With DFT-HSE06, we obtain for tetragonal ZnBe4SSe4 in I-4m2 (remark: without LO-TO splitting) a highest-frequency Γ mode without LO–TO splitting of 606 cm⁻¹.
In experiments on BaTe (phase not stated) at ambient pressure, the density is 5.13 g/cm³ (cubic). With DFT-r2SCAN, we obtain for hexagonal barium telluride in P63/mmc (pressurized to 1.5 GPa) an a of 4.814 angstrom, a lattice parameter c of 8.481 angstrom, a D_calc of 5.170 g cm⁻³, an average distance from each atom to its closest neighbor of 3.496 angstrom and an average of the 6 shortest interatomic distances from the Ba site of 3.496 angstrom.
With DFT-PBEsol, we obtain for tetragonal PdRh3 in P4/mmm a basal-plane ρλ of 4.043 10⁻¹⁶ Ω m² and a ρλ along the c-axis of 5.525 10⁻¹⁶ Ω m².
Calculations on cubic Cs2RbScF6 in Fm-3m (in the Cs2RbAlF6 lattice) with DD-RSH-CAM yield a computed electronic band gap of 13.1 eV.
With DFT (LDA), we obtain for rhombohedral LaLiSTe in R-3m a computed smallest direct gap of 2.377 eV.
Calculations on rhombohedral Sr2LaAl9 in R-3m (in the Ca2LaAl9 lattice) with OFR2 yield a computed electronic band gap of 0.0 eV.
With DFT-HSE06, we obtain for SnZrSiGeO7 in P1 a formation energy of -2.4 eV atom⁻¹.
Calculations on tetragonal Ti3RuZn2 in P4/mmm with DFT-HSE06 yield a N(E) within ~0.4 eV of EF of 0.355 states/eV per atom.
Calculations on rhombohedral LuSc3GaN5 in R3m with DFT-r2SCAN yield a formation energy of -1.7 eV atom⁻¹.
With DFT-HSE06, we obtain for tetragonal Y6Pd2LiHg3 in I4mm a computed electronic band gap of 0.0 eV.
With r2SCAN+rVV10, we obtain for tetragonal Sr4BaTe5 in I4/mmm a CBM effective mass of 0.37 mₑ.
With DFT (LDA), we obtain for TaSn3S5Se3 in Pm a N(E) within ~0.4 eV of EF of 0.181 states/eV per atom.
Calculations on monoclinic Hf2Zr2Co4ZnCd in C2 with DFT-r2SCAN yield a formation energy of -0.2 eV atom⁻¹.
With DFT-r2SCAN, we obtain for orthorhombic InAl3P3Sb in Amm2 (in the GaAl3P3Sb lattice) an average distance from each atom to its closest neighbor of 2.410 angstrom and an average of the 4 shortest interatomic distances from the In site of 2.558 angstrom.
With DFT-PBEsol, we obtain for tetragonal Ti4CN in I-4m2 an electron-phonon resistivity at 300 K of 26 μΩ·cm.
Calculations on hexagonal PtZnAg2 in P-6m2 with SevenNet-0 (machine-learned potential) yield a Hill shear modulus of 24.84 GPa, a VRH Young's modulus of 69.69 GPa, an elastic constant C11 of 178.9 GPa, an elastic constant C12 of 125.2 GPa, an elastic constant C13 of 87.32 GPa and an elastic constant C33 of 140.4 GPa.
Calculations on orthorhombic Rh3AsP in I212121 (+2.4% (100) biaxial strain, out-of-plane dimension fixed) with rev-vdW-DF2 yield a computed electronic band gap of 0.0 eV.
With DFT-HSE06, we obtain for Al3NP2 in P-4m2 (+1.5% uniaxial strain along [001]) a computed smallest direct gap of 1.074 eV.
With DFT-HSE06, we obtain for V2NiSi2 in Immm (on the lattice of Nb2NiSi2) a computed electronic band gap of 0.0 eV.
With DFT-r2SCAN, we obtain for rhombohedral Ga3AlPAs3 in R3m (pressurized to 2 GPa) a volume of 22 Å³/atom.
Calculations on rhombohedral Ti2AlC in R3m with DFT-r2SCAN yield a N(E) within ~0.2 eV of EF of 0.332 states/eV per atom, a ⟨vF⟩ of 4.357 10⁵ m/s, a direction-averaged Drude plasma frequency of 3.577 eV, an ab-plane unscreened plasma frequency of 4.272 eV, a ħω_p,c of 1.367 eV and a (ρλ)_avg over directions of 19.36 10⁻¹⁶ Ω m².
With DFT-PBEsol, we obtain for tetragonal Sc3TiZn4 in P4/mmm a lowest optical phonon frequency at Γ (imaginary shown as negative) of 86.27 cm⁻¹, a ρph(300 K) in the ab plane of 40.42 μΩ·cm, a phonon-limited resistivity along the c axis at 300 K of 87.92 μΩ·cm and a conduction-electron mean free path at 300 K of 3.171 nm.
With PBEsol+D3(BJ), we obtain for tetragonal LaAgMgIn4 in P4/mmm a volume of 23 Å³/atom.
Calculations on tetragonal HfNb2Au in P4/mmm with DFT-PBEsol yield a volume of 18 Å³/atom.
With SevenNet-l3i5 (machine-learned potential), we obtain for trigonal CsZnScF6 in P312 an elastic constant C44 of 9.09 GPa, a VRH Poisson's ratio of 0.327, a polycrystalline P-wave velocity of 3.590 km/s, a speed of sound (shear waves, polycrystal) of 1.822 km/s and a Debye temperature from elastic constants of 225.7 K.
Calculations on Au2SnSTe2 in P3m1 with HISS yield a volume of 24 Å³/atom.
With DFT (LDA), we obtain for ZrPtS3Te in P3m1 (+1% biaxial strain in the (0001) plane) a N(E) within ~0.2 eV of EF of 0.238 states/eV per atom, a strain energy Es of 1.759 meV/atom and a mean in-plane stress σ∥ (positive = tensile) of 1.463 GPa.
With WC, we obtain for NaSe2F2 in C2/m a formation energy of -1.3 eV atom⁻¹.
Calculations on rhombohedral Sr2FeAuO6 in R-3 with DFT-r2SCAN (remark: not the ground state; doubtful; without LO-TO splitting) yield a highest-frequency Γ mode without LO–TO splitting of 574 cm⁻¹.
Calculations on rhombohedral CsRhS2 in R-3m with DFT-PBEsol yield a CBM effective mass of 0.36 mₑ.
Calculations on Mg3VRh4 in R-3m with DFT-PBEsol yield a computed electronic band gap of 0.0 eV.
Calculations on SrCa2Te3 in P-3m1 with mBJ yield a harmonic mean of the directional hole effective masses of 0.411 mₑ.